Au$_{5}$Zn$_{4}$Ge in P4/mmm, P = 16 GPa by HISS => cell volume per atom 14.7 A^3/atom